When a Si dangling bond (backed by two Si and one Ge, a centre of the Pb family) near the interface of SiO2 on Si0.75Ge0.25(001) coherently strained to Si (0.9 Å into the Si0.75Ge0.25 from interface 1, total charge 0, reaction: Si• + H2 → Si-H + H) is calculated with HISS (remark: one path at one site in one model; the same calculation in HSE06 missed its lab check), the asymptotic reaction energy (separated reactants to separated products) is 1.02 eV. We ran r2SCAN+rVV10 on a Si dangling bond (backed by three Si, a centre of the Pb family) near the interface of SiO2/Si(001) interface (model 4) (1.3 Å into the Si from interface 1, total charge 0, reaction: Si• + H2 → Si-H + H) (remark: one path at one site in one model; the same calculation in HSE06 missed its lab check) and found that its asymptotic reaction energy (separated reactants to separated products) is 1.20 eV.